Calculated properties

aluminum arsenide AlAs
functional: LDA
ΔH_f: -0.47 eV atom⁻¹
expt.: formation enthalpy = -116.3 kJ/mol (cubic, 298 K)

zirconium vanadium arsenide ZrVAs (I4/mmm, tetragonal)
functional: SevenNet-l3i5 (machine-learned potential)
ΔH_f: -0.84 eV atom⁻¹